Within PET-OMAD-S (machine-learned potential), Cd8SSe4Te3 in P3m1 (+1% biaxial strain parallel to (0001), zero out-of-plane strain) is found to have an E_strained − E_unstrained of 1.909 meV per atom and a mean in-plane stress σ∥ (positive = tensile) of 1.003 GPa.

In4PAsSb2 in I-4 (+1.5% biaxial strain in the (001) plane, other dimensions held) was studied in DFT-LDA, where its E_strained − E_unstrained equals 4.782 meV per atom and its mean in-plane stress σ∥ (positive = tensile) equals 1.693 GPa.

BaSrTi2O6 in P4/mmm (under uniaxial strain of +0.8% in the [001] direction) was studied in AM05, where its E_strained − E_unstrained equals 0.655 meV per atom and its σ (uniaxial, tension positive) equals 2.128 GPa.

Ti4CN3 in Cmmm (-1% biaxial strain in the (100) plane) was studied in GFN1-xTB (tight binding), where its E_strained − E_unstrained equals 2.158 meV per atom and its mean in-plane stress σ∥ (positive = tensile) equals -4.271 GPa.

BeCd4Zn3Te8 in Pm (under biaxial strain of +2% in the (100) plane) was studied in PET-MAD-S 1.6 (machine-learned potential), where its E_strained − E_unstrained equals 5.509 meV per atom and its mean in-plane stress σ∥ (positive = tensile) equals 1.413 GPa.

Within DFT (PBE), RuAl2 in I4/mmm (under uniaxial strain of -1% in the [100] direction) is found to have an E_strained − E_unstrained of 1.105 meV per atom and a σ (uniaxial, tension positive) of -2.346 GPa.

GaAl3O6 in R3 (strained +1.5% in shear between [11-20] and [1-100]) was studied in DFT (PBEsol), where its E_strained − E_unstrained equals 0.880 meV per atom and its shear stress τ equals 2.123 GPa.

Ge6SSe2Te3 in C2 (under biaxial strain of +1% in the (001) plane) was studied in MACE-MPA-0 (machine-learned potential), where its E_strained − E_unstrained equals 0.664 meV per atom and its mean in-plane stress σ∥ (positive = tensile) equals 0.414 GPa.

A two-dimensional structure of Pb2Sn2I7Br (in-plane strain: +1%, biaxial) was studied in DFT (PBEsol), where its E_strained − E_unstrained equals 0.690 meV per atom and its avg. in-plane σ2D (tension > 0) equals 0.187 N/m.

SiGe in Imm2 (-0.75% biaxial strain in the (100) plane) was studied in GFN1-xTB (tight binding), where its E_strained − E_unstrained equals 1.209 meV per atom and its mean in-plane stress σ∥ (positive = tensile) equals -1.119 GPa.

Within PET-OMat-S (machine-learned potential), TiNbCo4 in R-3m (strained +1.5% in shear between [1-100] and [0001]) is found to have an E_strained − E_unstrained of 0.851 meV per atom and a shear stress τ of 1.438 GPa.

ScBi2FeO6 in R3 (under biaxial strain of -0.5% in the (0001) plane) was studied in PET-OMat-S (machine-learned potential), where its E_strained − E_unstrained equals 0.555 meV per atom and its mean in-plane stress σ∥ (positive = tensile) equals -1.363 GPa.

SnGeSi2O8 in P2/m (+2.4% biaxial strain parallel to (001), zero out-of-plane strain) was studied in rigid-ion Morse (force field), where its E_strained − E_unstrained equals 20.74 meV per atom and its mean in-plane stress σ∥ (positive = tensile) equals 13.87 GPa.

Si7C in P3m1 (under uniaxial strain of +1.6% in the [11-20] direction) was studied in PET-MAD-S 1.6 (machine-learned potential), where its E_strained − E_unstrained equals 2.059 meV per atom and its σ (uniaxial, tension positive) equals 2.330 GPa.

Within rigid-ion Morse (force field), Li8GeO6 in P63cm (under uniaxial strain of +4.5% in the [1-100] direction) is found to have an E_strained − E_unstrained of 5.620 meV per atom and a σ (uniaxial, tension positive) of 4.136 GPa.

Na4LiF5 in I4/mmm (under biaxial strain of +1% in the (001) plane) was studied in r2SCAN meta-GGA, where its E_strained − E_unstrained equals 0.908 meV per atom and its mean in-plane stress σ∥ (positive = tensile) equals 1.243 GPa.

InGa3AlSb5 in Imm2 (under biaxial strain of -1.2% in the (001) plane) was studied in MACE-MPA-0 (machine-learned potential), where its E_strained − E_unstrained equals 1.750 meV per atom and its mean in-plane stress σ∥ (positive = tensile) equals -0.760 GPa.

A two-dimensional structure of PdTaNbS6 (in-plane strain: +1%, biaxial) was studied in MACE-MPA-0 (machine-learned potential), where its E_strained − E_unstrained equals 2.709 meV per atom and its avg. in-plane σ2D (tension > 0) equals 1.274 N/m.

Within MACE-MPA-0+D3(BJ) (machine-learned potential), β-Zn2V2O7 in C2/m (under uniaxial strain of -3.6% in the [100] direction) is found to have an E_strained − E_unstrained of 3.239 meV per atom and a σ (uniaxial, tension positive) of -2.579 GPa.

Within rev-vdW-DF2, GeBr4 in P-43m (under biaxial strain of +1.5% in the (001) plane) is found to have an E_strained − E_unstrained of 0.415 meV per atom and a mean in-plane stress σ∥ (positive = tensile) of 0.159 GPa.

Within DFT (PBE), Sr3Ti2SnO9 in P4/mmm (+1.2% uniaxial strain along [100]) is found to have an E_strained − E_unstrained of 1.302 meV per atom and a σ (uniaxial, tension positive) of 2.865 GPa.

Within PET-OMat-S (machine-learned potential), ZrTa6C7 in R-3m (+0.75% biaxial strain in the (0001) plane) is found to have an E_strained − E_unstrained of 2.099 meV per atom and a mean in-plane stress σ∥ (positive = tensile) of 3.890 GPa.

Pb8S2Se3Te3 in Pmm2 (uniaxial [001] strain of +2%, laterally clamped) was studied in DFT-LDA, where its E_strained − E_unstrained equals 2.654 meV per atom and its σ (uniaxial, tension positive) equals 1.390 GPa.

Within SevenNet-0 (machine-learned potential), Co2P in Pnma (under uniaxial strain of -0.75% in the [001] direction) is found to have an E_strained − E_unstrained of 0.343 meV per atom and a σ (uniaxial, tension positive) of -1.330 GPa.

Within DFT (PBE), B1 ZnO (+2% biaxial strain parallel to (111), zero out-of-plane strain) is found to have an E_strained − E_unstrained of 8.914 meV per atom and a mean in-plane stress σ∥ (positive = tensile) of 7.046 GPa.

A sheet of GeSe (+3% uniaxial strain along a shortest lattice vector) was studied in DFT-LDA, where its E_strained − E_unstrained equals 4.907 meV per atom and its σ2D (uniaxial, tensile positive) equals 1.361 N/m.

LaGaO3 in Imma (+1.5% uniaxial strain along [001], other dimensions held) was studied in DFT (PBE), where its E_strained − E_unstrained equals 2.383 meV per atom and its σ (uniaxial, tension positive) equals 4.504 GPa.

A two-dimensional structure of WMoS2Se2 (uniaxially strained by +0.8% along a shortest lattice vector) was studied in GFN1-xTB (tight binding), where its E_strained − E_unstrained equals 0.563 meV per atom and its σ2D (uniaxial, tensile positive) equals 0.716 N/m.

Ta4MoWCo2 in P4/mmm (under biaxial strain of +2.25% in the (110) plane) was studied in CHGNet 0.3.0 (machine-learned potential), where its E_strained − E_unstrained equals 5.989 meV per atom and its mean in-plane stress σ∥ (positive = tensile) equals 2.718 GPa.

Within PET-OMAD-S (machine-learned potential), Rb2TaNbO6 in P4/mmm (strained +1.8% in shear between [110] and [001]) is found to have an E_strained − E_unstrained of 1.317 meV per atom and a shear stress τ of 1.811 GPa.

Within r²SCAN+D3(BJ)-ATM, Na3LiNb4O12 in C2 (+1.5% biaxial strain in the (001) plane) is found to have an E_strained − E_unstrained of 4.788 meV per atom and a mean in-plane stress σ∥ (positive = tensile) of 3.764 GPa.

Within optB88-vdW, HfSSe in P3m1 (under biaxial strain of +2% in the (0001) plane) is found to have an E_strained − E_unstrained of 8.875 meV per atom and a mean in-plane stress σ∥ (positive = tensile) of 2.863 GPa.